Simulation summary

r2SCAN+rVV10 predicts that Sr2P2S6·10H2O (P-1) has an average net Bader charge per Sr atom of 1.68 e, an average net Bader charge per H atom of 0.61 e, an average net Bader charge per P atom of 1.39 e, an average net Bader charge per O atom of -1.26 e and an average net Bader charge per S atom of -0.94 e.

r²SCAN gives LuTaB$_{4}$ (Immm) an average net Bader charge per Lu atom of 1.54 e, an average net Bader charge per Ta atom of 1.49 e and an average net Bader charge per B atom of -0.76 e.

r²SCAN predicts that IrPdSb (P2$_{1}$/m) has an average net Bader charge per Ir atom of -0.57 e, an average net Bader charge per Pd atom of -0.16 e and an average net Bader charge per Sb atom of 0.74 e.

r²SCAN predicts that Ag$_{3}$Zn$_{8}$ (C2/m) has an average net Bader charge per Ag atom of -0.37 e and an average net Bader charge per Zn atom of 0.14 e.

r²SCAN predicts that Li4BiSc3S8 (R-3m) has an average net Bader charge per Li atom of 0.91 e, an average net Bader charge per Bi atom of 1.41 e, an average net Bader charge per Sc atom of 1.88 e and an average net Bader charge per S atom of -1.34 e.

r2SCAN+rVV10 gives Cs2AgCaBr5 (Cmc21) an average net Bader charge per Cs atom of 0.84 e, an average net Bader charge per Ag atom of 0.45 e, an average net Bader charge per Ca atom of 1.57 e and an average net Bader charge per Br atom of -0.74 e.

r²SCAN predicts that Fe$_{3}$Ni$_{6}$Ir (P2$_{1}$/m) has an average net Bader charge per Fe atom of 0.46 e, an average net Bader charge per Ni atom of -0.14 e and an average net Bader charge per Ir atom of -0.55 e.

r²SCAN predicts that TaV$_{2}$P (Cmcm) has an average net Bader charge per Ta atom of 0.62 e, an average net Bader charge per V atom of 0.63 e and an average net Bader charge per P atom of -1.88 e.

r²SCAN predicts that Y$_{8}$Ge$_{5}$As (I-4) has an average net Bader charge per Y atom of 1.60 e, an average net Bader charge per Ge atom of -2.17 e and an average net Bader charge per As atom of -1.97 e.

r²SCAN predicts that LaFeNi$_{2}$ (R-3m) has an average net Bader charge per La atom of 1.41 e, an average net Bader charge per Fe atom of 0.02 e and an average net Bader charge per Ni atom of -0.71 e.

r²SCAN gives ZrFeNiSi$_{2}$ (I-4m2) an average net Bader charge per Zr atom of 1.68 e, an average net Bader charge per Fe atom of -0.40 e, an average net Bader charge per Ni atom of -0.66 e and an average net Bader charge per Si atom of -0.31 e.

r2SCAN+rVV10 gives C4H2CuN2O2 (C2/c) an average net Bader charge per Cu atom of 1.18 e, an average net Bader charge per C atom of 0.63 e, an average net Bader charge per O atom of -1.21 e, an average net Bader charge per N atom of -0.77 e and an average net Bader charge per H atom of 0.13 e.

r²SCAN predicts that UMo$_{13}$P$_{9}$ (P-6m2) has an average net Bader charge per U atom of 1.36 e, an average net Bader charge per Mo atom of 0.61 e and an average net Bader charge per P atom of -1.04 e.

r2SCAN+U predicts that TlZn$_{2}$PuCl$_{8}$ (R-3) has an average net Bader charge per Tl atom of 0.84 e, an average net Bader charge per Zn atom of 1.18 e, an average net Bader charge per Pu atom of 2.10 e and an average net Bader charge per Cl atom of -0.66 e.

r2SCAN+rVV10 gives ZrPoO (P4/nmm) an average net Bader charge per Zr atom of 2.21 e, an average net Bader charge per Po atom of -0.85 e and an average net Bader charge per O atom of -1.36 e.

r²SCAN predicts that Cu2AuPS4 (I-42m) has an average net Bader charge per Cu atom of 0.57 e, an average net Bader charge per Au atom of 0.22 e, an average net Bader charge per P atom of 1.25 e and an average net Bader charge per S atom of -0.65 e.

r²SCAN predicts that Ag$_{2}$GeO$_{2}$F$_{2}$ (C2/m) has an average net Bader charge per Ag atom of 0.71 e, an average net Bader charge per Ge atom of 2.57 e, an average net Bader charge per O atom of -1.24 e and an average net Bader charge per F atom of -0.75 e.

r2SCAN+rVV10 gives Cs$_{3}$PtP$_{2}$ (C2/c) an average net Bader charge per Cs atom of 0.71 e, an average net Bader charge per Pt atom of -0.83 e and an average net Bader charge per P atom of -0.65 e.

r²SCAN gives CaCo$_{4}$Sn$_{12}$ (Im-3) an average net Bader charge per Ca atom of 1.36 e, an average net Bader charge per Co atom of -0.54 e and an average net Bader charge per Sn atom of 0.07 e.

r2SCAN+rVV10 predicts that RbAg2ICl6 (P1) has an average net Bader charge per Rb atom of 0.87 e, an average net Bader charge per Ag atom of 0.60 e, an average net Bader charge per I atom of 1.10 e and an average net Bader charge per Cl atom of -0.53 e.

r2SCAN+rVV10 gives C12H10Cd2N16 (P-1) an average net Bader charge per Cd atom of 1.30 e, an average net Bader charge per C atom of 0.30 e, an average net Bader charge per N atom of -0.45 e and an average net Bader charge per H atom of 0.10 e.

r2SCAN+rVV10 predicts that LaInTe$_{2}$ (Amm2) has an average net Bader charge per La atom of 1.63 e, an average net Bader charge per In atom of 0.37 e and an average net Bader charge per Te atom of -1.00 e.

r²SCAN predicts that LiGdSn (P6$_{3}$mc) has an average net Bader charge per Li atom of 0.84 e, an average net Bader charge per Gd atom of 1.41 e and an average net Bader charge per Sn atom of -2.25 e.

r2SCAN+rVV10 gives Sn2Se3 (Pnma) an average net Bader charge per Sn atom of 1.12 e and an average net Bader charge per Se atom of -0.75 e.